Task: estimate the DFT-r2SCAN result for tetragonal VSrHO2 in P4/mmm.
Answer: percent change of axes for 1 percent of volume (a) 0.25 and percent change of axes for 1 percent of volume (c) 0.50

Q: What does DFT-r2SCAN give for rhombohedral lutetium carbodiimide (Lu2(CN2)3) in R-3c?
A: The percent change of axes for 1 percent of volume (a) is 0.51 and the percent change of axes for 1 percent of volume (c) is -0.03.

Q: What does r2SCAN+rVV10 give for stannite-type CdCu2GeTe4?
A: The percent change of axes for 1 percent of volume (a) is 0.32 and the percent change of axes for 1 percent of volume (c) is 0.35.

Task: estimate the r2SCAN+U result for monoclinic BiMnO5P in P2_1/c.
Answer: percent change of axes for 1 percent of volume (a) 0.47, percent change of axes for 1 percent of volume (b) 0.26 and percent change of axes for 1 percent of volume (c) 0.27

Q: What does DFT-r2SCAN give for monoclinic Ga2Cu2SeS3 in C2?
A: The percent change of axes for 1 percent of volume (a) is 0.32, the percent change of axes for 1 percent of volume (b) is 0.34 and the percent change of axes for 1 percent of volume (c) is 0.34.

Task: estimate the r2SCAN+rVV10 result for hexagonal BiAgBa in P6_3/mmc.
Answer: percent change of axes for 1 percent of volume (a) 0.20 and percent change of axes for 1 percent of volume (c) 0.60

Q: What does DFT-r2SCAN give for triclinic barium hexatitanate (BaTi6O13) in P-1?
A: The percent change of axes for 1 percent of volume (a) is 0.37, the percent change of axes for 1 percent of volume (b) is 0.33 and the percent change of axes for 1 percent of volume (c) is 0.37.

Task: estimate the r2SCAN+U result for orthorhombic manganic phosphate (MnPO4) in Pnma.
Answer: percent change of axes for 1 percent of volume (a) 0.32, percent change of axes for 1 percent of volume (b) 0.28 and percent change of axes for 1 percent of volume (c) 0.41

Task: estimate the DFT-r2SCAN result for hexagonal Rh2Th in P6_3/mmc.
Answer: percent change of axes for 1 percent of volume (a) 0.29 and percent change of axes for 1 percent of volume (c) 0.42

Task: estimate the r2SCAN+U result for double perovskite FeMn2SbO6.
Answer: percent change of axes for 1 percent of volume (a) 0.34, percent change of axes for 1 percent of volume (b) 0.25 and percent change of axes for 1 percent of volume (c) 0.39

Task: estimate the DFT-r2SCAN result for hexagonal GaSr6N5 in P6_3/mcm.
Answer: percent change of axes for 1 percent of volume (a) 0.32 and percent change of axes for 1 percent of volume (c) 0.35

Task: estimate the DFT-r2SCAN result for ZrFe4Si2 in Pnnm.
Answer: percent change of axes for 1 percent of volume (a) 0.30, percent change of axes for 1 percent of volume (b) 0.39 and percent change of axes for 1 percent of volume (c) 0.31